Simulation summary

crystal; space group; case; functional; result
Mo1 Zn4 Zr1; F-43m, no. 216; (111)-plane biaxial strain: +1%; DFT-LDA; "density of states within about 0.2 eV of the Fermi level 0.485 states/eV per atom; energy relative to the unstrained cell 2.809 meV/atom; mean in-plane stress, positive in tension 2.956 GPa"
Ge1 Si5 Ta2 V1; C2, no. 5; -; LAK; density of states within about 0.2 eV of the Fermi level 0.372 states/eV per atom
SnSiGe2; Fmm2; +4.5% biaxial strain in the (010) plane, other dimensions held; DFT (PBEsol); "density of states within about 0.2 eV of the Fermi level 0.088 states/eV per atom; energy relative to the unstrained cell 40.49 meV/atom; mean in-plane stress, positive in tension 5.072 GPa"
Cu1 Pd1 Zn2; Fm-3m, no. 225; -; GAM; "density of states within about 0.2 eV of the Fermi level 0.321 states/eV per atom; mean Fermi velocity 11.06 10⁵ m/s; Drude plasma energy (mean over directions) 8.676 eV; resistivity times mean free path, ρλ (mean over directions) 7.444 10⁻¹⁶ Ω m²"